Calculated properties

| compound | space group | case | theory | result |
|---|---|---|---|---|
| (110)-oriented orthorhombic Ni1 Pd2 Te2 surface | Ibam, No. 72 | thickness t = 10.9 Å | HISS | density of states within about 0.2 eV of the Fermi energy 0.365 states/eV per atom |
| tetragonal Co1 Ge3 Pr1 | I4mm, No. 107 | - | HSE06 | density of states within about 0.2 eV of the Fermi energy 0.270 states/eV per atom; spin polarization near EF 4.01 %; maximum spin magnetic moment on a single atom 2.016 Bohr magnetons |
| tetragonal Ca5 Ga1 | P4/mmm, No. 123 | - | SCAN+rVV10 | density of states within about 0.2 eV of the Fermi energy 0.824 states/eV per atom |
| Y2HfGa2 | P4/mbm | (100) surface, 7.3 Å film | r²SCAN | density of states within about 0.2 eV of the Fermi energy 0.952 states/eV per atom |